Calculated properties

According to SevenNet-0 (machine-learned potential), TiRh2 (space group P63/mmc) has an atomic volume of 14.7 A^3/atom.
At the r2SCAN+SOC level, In4N3Sb (space group Pmm2) shows an atomic volume of 19.1 A^3/atom.